1. Sn2AuP (R3m, #160): r²SCAN calculated band-gap energy 0.00 eV
2. Au2YO4 (C2/c, #15): r²SCAN E_f -1.49 eV atom⁻¹